Computed values

Crystal & Space group & Method & Minimum direct band gap in r2SCAN (starting point of the model) [eV] \\
\hline
ZnAl2S4 (zinc aluminum sulfide) & P21, no. 4 & r2SCAN & 3.21 \\